Within DFT (PBEsol), Ta4MoSi3C8 (P3m1) is found to have an E_f of 0.14 eV/atom.

ordered Ge₀.₅Si₀.₅O₂ (Fdd2) (+3% [001] uniaxial strain) was studied in rigid-ion Morse (force field), where its energy difference ΔE with respect to the unstrained lattice equals 3.304 meV per atom and its stress along the uniaxial loading direction (positive for tension) equals 2.396 GPa.